formula  case  method  remark  core-level Sb 3d binding-energy shift (relative to Sb on Ge's site at charge +1) [eV]
Ge  complex formed by substitutional N and substitutional Sb (NGe–SbGe), at the measured lattice, charge 0, atom: Sb with 3 Ge at 2.61 to 2.62 Å and 1 N at 3.13 Å, part of the defect  PBEsol ΔSCF on r2SCAN geometries  such values missed their lab check, which had only other elements; one k-point can split like atoms by about 0.3 eV  -0.89